DFT results

Formula	Case	Theory	Remark	Result
H interstitial near the Al2SiO5/GaN(0001) interface	2.4 Å into the GaN from interface 2, the N face, (000-1), of GaN against Al2SiO5, bonded to 1 Ga + 1 N at charge +1, bonded to 2 Ga at charge -1	TASK	one site in one model; the same calculation in HSE06 missed its lab check	ε(+1/-1) − E_VBM, GaN 2.74 eV
missing N atom near the interface of a HfO2 film on GaN(0001)	in GaN, 4.1 Å from interface 1 (GaN (0001), Ga face, against HfO2), 4 Ga neighbours	HISS	one site in one model; the same calculation in HSE06 missed its lab check	ε(+3/+1) − E_VBM, GaN 0.98 eV; ε(+1/-1) − E_VBM, GaN 3.56 eV
Ga-vacancy defect near the interface of a pseudomorphically strained Al0.5Ga0.5N epilayer on GaN(0001)	4.1 Å into Al0.5Ga0.5N from interface 1, Ga-face (0001) GaN against Al0.5Ga0.5N, site bonded to 4 N	HISS	one site in one model; a metastable level in HSE06; the defect moves or rebonds away from this site; the same calculation in HSE06 missed its lab check	ε(+3/+2) − E_VBM, GaN 1.37 eV
missing N atom near the interface of an Al2O3 film on GaN(0001)	distance from interface 2 6.2 Å, within GaN, (000-1) N-face in contact with Al2O3	HSE06	one site in one model; a metastable level; this method missed its lab check	ε(+3/+2) − E_VBM, GaN 0.43 eV; ε(+2/+1) − E_VBM, GaN 0.35 eV
F on N's site with added H near the interface of Si3N4 on the polar faces of GaN	distance from interface 1 1.2 Å, within GaN, (0001) Ga-face in contact with Si3N4	r²SCAN	one site in one model; a metastable level in HSE06; its depth differs with its charge; the same calculation in HSE06 missed its lab check	ε(+3/+2) − E_VBM, GaN 1.75 eV; ε(+2/+1) − E_VBM, GaN 1.25 eV
an O vacancy near the interface of SiO2 on GaN(1-100)	0.7 Å into the amorphous SiO2 from interface 1, at a site bonded to 1 Ga + 1 Si	HSE06	one site in one model; this method missed its lab check	ε(+2/+1) − E_VBM, GaN 0.32 eV; E_CBM(GaN) − ε(+2/+1) 2.89 eV; (+2/+1) charge transition level above the VBM of amorphous SiO2 1.24 eV; depth of the (+2/+1) defect level below the conduction band edge of amorphous SiO2 6.24 eV; ε(+1/0) − E_VBM, GaN 1.20 eV; E_CBM(GaN) − ε(+1/0) 2.01 eV
Ga-vacancy defect near the interface of a pseudomorphically strained Al0.25Ga0.75N epilayer on GaN(0001)	interface 2: N-polar GaN(000-1) in contact with Al0.25Ga0.75N, site 6.1 Å into Al0.25Ga0.75N with 4 N neighbours	r²SCAN	one site in one model; the same calculation in HSE06 missed its lab check	ε(0/-1) − E_VBM, GaN 0.86 eV; ε(-1/-2) − E_VBM, GaN 1.22 eV; ε(-2/-3) − E_VBM, GaN 1.61 eV